Calculated properties

DFT (r2SCAN) predicts that a neutral Ga interstitial in Sc4GaAl3N8 [Cm] (32-atom cell, from the pure elements) has a formation energy of 5.90 eV.
PET-OMat-S (machine-learned potential) gives neutral V$_{\mathrm{Hf}}$ in hafnium titanium tantalum nitride Hf$_2$TiTaN [P4/mmm, No. 123] (40-atom cell, from the pure elements) a formation energy of 3.59 eV.
vdW-DF-cx predicts that neutral V$_{\mathrm{Te}}$ (site 2 of 3) in Zn$_4$STe$_3$ [P1, No. 1] (32-atom cell, from the pure elements) (remark: doubtful: it includes the strain energy of another functional's geometry) has a formation energy of 2.99 eV.
MS-PBEl predicts that neutral V$_{\mathrm{As}}$ (site 1 of 4) in Al$_3$As$_2$Sb [Pm, No. 6] (48-atom cell, from the pure elements) (remark: doubtful: it includes the strain energy of another functional's geometry) has a formation energy of 3.78 eV.
DFT (r2SCAN) predicts that a neutral Ag vacancy in chalcopyrite AgAlS2 [I-42d] (40-atom cell, from the pure elements) has a formation energy of 1.38 eV.
hybrid DFT (HSE06) predicts that neutral V$_{\mathrm{Au}}$ in AgAuSn intermetallic [F$\bar{4}$3m, No. 216] (24-atom cell, from the pure elements) (remark: doubtful: it includes the strain energy of another functional's geometry) has a formation energy of 0.83 eV.
SevenNet-l3i5 (machine-learned potential) gives neutral V$_{\mathrm{C}}$ in Ta$_4$SnC$_2$As [P$\bar{6}$m2, No. 187] (32-atom cell, from the pure elements) a formation energy of 1.62 eV.
hybrid DFT (HSE06) predicts that neutral V$_{\mathrm{Ta}}$ in Ti$_6$Ta$_2$Mo intermetallic [P$\bar{3}$, No. 147] (27-atom cell, from the pure elements) (remark: doubtful: it includes the strain energy of another functional's geometry) has a formation energy of 1.89 eV.
SOGGA gives neutral Ge$_{\mathrm{Co}}$ in Hf$_3$Co$_4$Ge$_2$Si$_2$ [Immm, No. 71] (33-atom cell, from the pure elements) (remark: doubtful: it includes the strain energy of another functional's geometry) a formation energy of 0.99 eV.
TM predicts that neutral Sn$_{\mathrm{Ca}}$ (site 1 of 3) in Ca$_5$Au$_2$Sn intermetallic [Fmmm, No. 69] (32-atom cell, from the pure elements) (remark: doubtful: it includes the strain energy of another functional's geometry) has a formation energy of -0.20 eV.
PET-OMAD-S (machine-learned potential) gives neutral V$_{\mathrm{Cu}}$ (site 4 of 7) in Pd$_2$Cu$_{13}$ intermetallic [P$\bar{1}$, No. 2] (30-atom cell, Cu-rich) a formation energy of 1.27 eV.
optPBE-vdW gives neutral V$_{\mathrm{Ta}}$ in TaNi$_3$ intermetallic [Pm$\bar{3}$n, No. 223] (32-atom cell, Ni-rich) (remark: doubtful: it includes the strain energy of another functional's geometry) a formation energy of 2.49 eV.
hybrid DFT (HSE06) gives neutral Ga$_{\mathrm{Ir}}$ (8-fold site) in La$_3$Ir$_3$Ga$_2$ intermetallic [P2$_1$/m, No. 11] (32-atom cell, from the pure elements) (remark: doubtful: it includes the strain energy of another functional's geometry) a formation energy of 0.62 eV.
rMS-RPBEl predicts that neutral V$_{\mathrm{Ga}}$ (next to 6 Hf and 8 Pd) in HfPd$_3$Ga$_2$ intermetallic [P$\bar{3}$m1, No. 164] (36-atom cell, from the pure elements) (remark: doubtful: it includes the strain energy of another functional's geometry) has a formation energy of 2.25 eV.
DFT (r2SCAN) gives neutral V$_{\mathrm{Ta}}$ (11-fold site) in Ta$_5$Al$_3$ intermetallic [Fmmm, No. 69] (32-atom cell, Al-rich) a formation energy of 2.76 eV.
rMS-RPBEl predicts that a neutral In interstitial in BaPtIn3 [P4/nmm] (30-atom cell, from the pure elements) (remark: doubtful: it includes the strain energy of another functional's geometry) has a formation energy of 1.22 eV.
hybrid DFT (HSE06) gives neutral V$_{\mathrm{Cu}}$ in MoCuAl$_4$ intermetallic [I4/mmm, No. 139] (24-atom cell, from the pure elements) (remark: doubtful: it includes the strain energy of another functional's geometry) a formation energy of 1.17 eV.
SevenNet-l3i5 (machine-learned potential) predicts that a neutral Hf vacancy in Hf4NbN4 [I4/m] (36-atom cell, from the pure elements) has a formation energy of 2.67 eV.
DFT (r2SCAN) predicts that a neutral Ni interstitial in NaNiO6I [P312] (27-atom cell, from the pure elements) has a formation energy of -1.43 eV.
hybrid DFT (HSE06) predicts that neutral Mg$_{\mathrm{Pt}}$ (next to 4 Mg and 8 Pt) in MgPt$_2$ intermetallic [I4$_1$/amd, No. 141] (24-atom cell, Mg-rich) (remark: doubtful: it includes the strain energy of another functional's geometry) has a formation energy of -1.79 eV.
DFT-PBEsol gives a neutral Sn vacancy in Ti2NbSn [P4/mmm] (32-atom cell, from the pure elements) a formation energy of 4.10 eV.
BEEF-vdW gives neutral V$_{\mathrm{Zr}}$ (site 3 of 3) in Zr$_5$TiZn$_6$ intermetallic [Cmmm, No. 65] (36-atom cell, from the pure elements) (remark: doubtful: it includes the strain energy of another functional's geometry) a formation energy of 1.67 eV.
hybrid DFT (HSE06) predicts that neutral H$_{\mathrm{i}}$ in Pd$_9$Cu$_2$Zn intermetallic [P4/mmm, No. 123] (48-atom cell, from the pure elements) (remark: doubtful: it includes the strain energy of another functional's geometry) has a formation energy of -0.23 eV.
DFT-PBEsol predicts that neutral O$_{\mathrm{i}}$ in cesium silver zirconium fluoride CsAgZrF$_6$ [P312, No. 149] (27-atom cell, from the pure elements) has a formation energy of 1.59 eV.
DFT-PBEsol predicts that a neutral Hf vacancy (site 1 of 2) in Hf4Nb2C3N3 [P2/m] (24-atom cell, from the pure elements) has a formation energy of 5.39 eV.
MACE-MPA-0 (machine-learned potential) predicts that neutral Fe$_{\mathrm{Au}}$ in FeRh$_4$AuGa$_2$ intermetallic [P4/mmm, No. 123] (32-atom cell, from the pure elements) has a formation energy of -0.57 eV.
hybrid DFT (HSE06) predicts that neutral V$_{\mathrm{Si}}$ (8-fold site) in Co$_7$Ge$_2$Si$_2$ [P3m1, No. 156] (33-atom cell, from the pure elements) (remark: doubtful: it includes the strain energy of another functional's geometry) has a formation energy of -0.48 eV.
r2SCAN+D3(BJ)-ATM+SOC predicts that neutral V$_{\mathrm{Pt}}$ (site 2 of 3) in Mg$_2$Pt$_5$Au intermetallic [Pbam, No. 55] (32-atom cell, from the pure elements) (remark: doubtful: it includes the strain energy of another functional's geometry) has a formation energy of 1.58 eV.
DFT (r2SCAN) predicts that a neutral Cd vacancy in Cd2Sn2PSb3 [C2] (32-atom cell, from the pure elements) (remark: doubtful: it includes the strain energy of another functional's geometry) has a formation energy of 1.74 eV.
DFT-PBEsol gives a neutral Nb vacancy in La3NbO7 [Cmcm] (44-atom cell, from the pure elements) a formation energy of 17.10 eV.
DFT-PBEsol gives neutral Pd$_{\mathrm{As}}$ in cobalt palladium arsenide CoPd$_5$As [P4/mmm, No. 123] (28-atom cell, from the pure elements) a formation energy of 2.91 eV.
DFT (r2SCAN) gives a neutral Ag vacancy (5-fold site) in Ag2CuPO4 [P1] (32-atom cell, from the pure elements) a formation energy of 0.16 eV.